{"compound": "amorphous SiO2 with 4.1 OH per 100 Å² of surface", "system": "reaction [C2H3O2]* + Ru(PhEt)(Et-chd) → [C2H3O2]Ru(PhEt)* + Et-chd (Ru(PhEt)(Et-chd) = (1-ethyl-1,4-cyclohexadiene)(ethylbenzene)ruthenium) at a full inhibitor layer of acetic acid (bound by AcOH + OH* → C2H3O2* + H2O; 3.4 per nm²), less one molecule per cell,, lateral cell area: 1.45 nm²", "method": "HSE06-D3(BJ)//r²SCAN+rVV10", "remark": "not checked against measurements; from a constrained structure, not a true saddle; one patch of a glass that a learned potential made; the products lie above the transition state; the slab has a lower form", "ETS − E(separated reactants) [eV]": 1.69}
{"compound": "clean Ru(0001)", "system": "reaction Ta(NtBu)(NMe2)3 → Ta(NtBu)(NMe2)2* + NMe2* (Ta(NtBu)(NMe2)3 = (tert-butylimido)tris(dimethylamido)tantalum) at a full inhibitor layer of (dimethylamino)trimethylsilane (bound by SiMe3(NMe2) → SiC5H14N* + ½ H2; 1.9 per nm²), less one molecule per cell,, lateral cell area: 1.57 nm²", "method": "rev-vdW-DF2//r²SCAN+rVV10", "remark": "not checked against measurements; an unconfirmed saddle", "ETS − E(separated reactants) [eV]": -1.55, "activation barrier from the adsorbed state [eV]": 0.20, "change in transition-state energy due to the inhibitor (inhibited − uninhibited, most favorable site on each) [eV]": 1.36}
{"compound": "amorphous Si3N4 with surface densities of 4.3 NH2 and 4.3 NH per nm²", "system": "reaction [C5H7O2]* + Ru(dmpd)2 → dmpd* + [C5H7O2]Ru(dmpd) (Ru(dmpd)2 = bis(2,4-dimethylpentadienyl)ruthenium) at a full inhibitor layer of acetylacetone (enol) (bound by Hacac + NH2* → C5H7O2* + NH3; 3.4 per nm²), less one molecule per cell,, lateral cell area: 1.16 nm²", "method": "ωB97M-V//r²SCAN+rVV10", "remark": "not checked against measurements; from a constrained structure, not a true saddle; its edge-sharing tetrahedra may be unusually reactive; one patch of a glass that a learned potential made; the slab has a lower form", "ETS − E(separated reactants) [eV]": 6.43, "activation barrier from the adsorbed state [eV]": 7.40}